DFT results

crystal, space group, method, K_0 [GPa], measured
PZT 50/50, "P4mm, #99", r2SCAN+U, 109, "PbZr0.5Ti0.5O3 (alloy): bulk modulus 76 GPa (ceramic, sample possibly porous)"
barium nickel niobate, "P-3m1, #164", r²SCAN, 150, -